Simulation summary

formula & space group & functional & remark & result \\
\hline
rhombohedral Mg1 O5 Zn4 & R-3m & MACE-MPA-0 (machine-learned potential) & - & average volume per atom 10.1 A^3/atom \\
SnSi9 & R3m & r2SCAN+rVV10 & doubtful: it includes the strain energy of another functional's geometry & formation enthalpy 0.07 eV per atom \\